compound  case  functional  remark  mean bond length ⟨r⟩ of the stretching bonds [angstrom]
α-cristobalite SiO2(101) with a single-silanol density of 4.9 nm⁻²  band of the O-H stretch of weakly hydrogen-bonded OH bonded to Si (the highest in wavenumber of 3 such; 2 modes per cell) at the reacting site after the step Zr-O-H* + HfCl4 → Zr-O-HfCl3* + HCl (earlier: ZrCl4 binds at O-H and loses Cl as HCl, then H2O replaces the grafted group's Cl with OH, releasing HCl (three times)), A_cell = 1.6 nm²  GGA-PBEsol  the product may have lower forms  0.978